Formula & Symmetry & System & Functional & Electron work function [eV] \\
\hline
ReTc2Si & P4/mmm & (001) surface & DFT (r2SCAN) & 4.79 \\
tetragonal Co₃PtAl₄ & P4/mmm & (100) surface plane & DFT (r2SCAN) & 4.51 \\
trigonal TiNb₂ & P3̄m1 & (011̄4) surface plane & r2SCAN+rVV10 & 4.59 \\
cubic Nb₆RhAl & Pm3̄ & (321) surface plane & DFT (r2SCAN) & 3.81 \\
orthorhombic LaPt & Cmcm & (101) surface plane & DFT (r2SCAN) & 2.90 \\
monoclinic HfZrC & C2/m & (100) surface plane & DFT (r2SCAN) & 4.50 \\
hexagonal TiAl₅ & P6₃22 & (101̄0) surface plane & DFT (r2SCAN) & 4.15 \\
LiPd3H4 & Cccm & (101) surface & DFT (r2SCAN) & 4.90 \\
tetragonal CaCo₂Si₂ & I4/mmm & (103) surface plane, no spin & DFT-PBEsol & 3.94 \\
tetragonal ordered IrGa₀.₇₅Al₀.₂₅ & P4/mmm & (001) surface plane & DFT (r2SCAN) & 4.42 \\
cubic LuPb₃ & Pm3̄m & (111) surface plane & DFT (r2SCAN) & 3.82 \\
tetragonal Mo₃Si₄ & I4/mmm & (112) surface plane & DFT (r2SCAN) & 4.15 \\